First-principles data

Crystal  Space group  Theory  Result
La2BeB7(120) slab  Pmc21, No. 26  DFT-r2SCAN  electron work function 3.03 eV
NbMo2O3(001) slab  P4/mmm, No. 123  DFT-PBEsol  surface energy per unit area 1.71 J/m²
PtHg2  P4/mmm, No. 123  DFT-r2SCAN  magnetic moment per atom 0.00 μB per atom
CdZn(NH2)F3  Cmc21, No. 36  derived from HSE06, and from the study of self-trapping (r2SCAN, with the carrier's self-interaction removed), with any spin-orbit correction  calculated E_g (incl. any SOC shift) − STH level depth 1.87 eV